formula, system, functional, remark, result
otherwise saturated H/Si(001)-(2×1) surface, "reaction GeH3C4H9(g) → GeH2C4H9* + H* (dissociative adsorption) at the two atoms of one dimer (bare Si and bare Si), 2.36 nm² cell", RPBE//r2SCAN+rVV10, not checked against measurements, adsorption energy before reaction (negative if bound) 0.05 eV; reaction energy (from the separated reactants to the product) -1.76 eV
α-cristobalite SiO2(101) with 4.9 single silanols per nm², "reaction O-H* + MgCp2 → O-Mg(C5H5)* + CpH (first ligand exchange), 1.63 nm² cell", ωB97M-V//r2SCAN+rVV10, not checked against measurements, "adsorption energy before reaction (negative if bound) -0.83 eV; reaction energy (from the separated reactants to the separated products) -0.40 eV; reaction energy (from the separated reactants to the separated products, at the best site found) -0.89 eV; reaction energy (from the separated reactants to the adsorbed products, before desorption) -1.11 eV; desorption energy of the gaseous product 0.70 eV"